* Al2B [P63/mmc]: RPA@r2SCAN E$_{f}$ 0.15 eV atom⁻¹